DFT results

| Formula | Case | Theory | Remark | Binding energy (positive if bound) relative to 2 separate atoms of interstitial H 4.2 Å into the amorphous Al2O3 (Fermi level at mid-gap of ZnO) [eV] | Binding energy (positive if bound) relative to 2 separate atoms of interstitial H 4.2 Å into the amorphous Al2O3 (Fermi level at the CBM of ZnO) [eV] |
|---|---|---|---|---|---|
| O vacancy with added 2 H near the interface of amorphous Al2O3 on ZnO(11-20) | 0.5 Å from interface 1 on the amorphous Al2O3 side | r2SCAN | one site in one model; a lower structure may be missing; includes a wider rearrangement of the stack; not checked against measurements | -3.67 | -2.43 |